DFT results

We ran DFT-r2SCAN on ScPd2Zn9 (space group R-3m) and found that its ε2^inter(3 eV) is 18 and its ε2^inter(5 eV) is 6.7.